Simulation summary

MoN (molybdenum mononitride) in P6₃/mmc, -0.5% [0001] uniaxial strain by PBEsol+DMFT → largest screened d-shell local moment in the paramagnetic phase 0.078 μ_B, maximum instantaneous local moment of a d shell 1.667 μ_B, quasiparticle mass renormalization 1.112